Cu16Al15AsSe16S16 (space group C2), (20-3) surface by r²SCAN => surface energy 0.50 J/m2
AcCs3F6 (001) (space group P21/c, no. 14) by r²SCAN => surface energy 0.23 J/m2
NaPZn (001) (space group P4/nmm, no. 129) by r²SCAN => surface energy 0.30 J/m2
AuBe2Zr2 (301) (space group P4/mbm, no. 127) by r²SCAN => surface energy 2.19 J/m2
Hf6IrN4 (space group Cmcm), (130) surface by r²SCAN => surface energy 1.77 J/m2
AlFe6Ge (01-15) (space group R-3m, no. 166) by r²SCAN => surface energy 2.02 J/m2
Al9Mg3Ni2 (031) (space group Immm, no. 71), non-spin-polarized by r2SCAN+rVV10 => surface energy 1.21 J/m2
Ge3Se4 (100) (space group P212121, no. 19) by r2SCAN+rVV10 => surface energy 0.21 J/m2
Hf2Ni3Si (0001) (space group R-3m, no. 166), non-spin-polarized by r²SCAN => surface energy 2.17 J/m2
CsCu3S2 (111) (space group C2/m, no. 12) by r²SCAN (remark: perhaps lowered by a distortion) => surface energy 0.34 J/m2
WNi3 (space group Pmmn), (011) surface, no spin by r²SCAN => surface energy 2.84 J/m2
B4HfTi (10-13) (space group P6/mmm, no. 191) by r²SCAN => surface energy 3.49 J/m2
Gd2Ge3Zn6 (20-21) (space group P-62m, no. 189) by r²SCAN => surface energy 1.11 J/m2
PbPd4Sb3 (21-30) (space group P-6m2, no. 187) by r²SCAN => surface energy 0.83 J/m2
Hg3S2Te (130) (space group Imm2, no. 44) by r2SCAN+rVV10 => surface energy 0.35 J/m2
Ti2TaPt5 (space group Ibam), (100) surface by r²SCAN => surface energy 2.08 J/m2